Simulation summary

At the r2SCAN level, TiSi [Cmmm] shows a lattice constant a of 3.655 Å, a lattice constant b of 4.134 Å, a lattice constant c of 3.805 Å, a density of 4.388 g/cm³, a mean distance to the nearest neighbour of 2.638 Å and a shortest distance from Si to its first shell of neighbours of 2.638 Å. In experiments on TiSi (Pnma), the density is 4.21 g/cm³ (X-ray).